crystal, case, method, remark, result
neutral K atom interacting with a neutral Ba atom in vacuum, "zero of energy at infinitely separated atoms, lowest electronic state obtained", scalar-relativistic LDA, not checked against measurements, V(r = 3.25 Å) 0.203 eV; V(r = 3.5 Å) -0.063 eV; V(r = 3.75 Å) -0.248 eV
"zinc-blende ZnS(110), with one H2S for each top Zn, a third of them split into SH and H", "reaction S-H* + Hf(NMe2)4 → S-Hf(NMe2)3* + HNMe2 (first ligand exchange), slab model with a 1.22 nm² lateral cell", HSE06-D3(BJ)//r2SCAN+rVV10, not checked against measurements; the reference surface relaxed to a lower form, "reactant adsorption energy (negative if bound) -0.94 eV; E(separated products) − E(separated reactants) -1.52 eV; reaction energy at the most stable site found, from separated reactants to separated products -1.63 eV; energy change from separated reactants to products still adsorbed on the surface -2.07 eV; desorption energy of the gas-phase product 0.55 eV"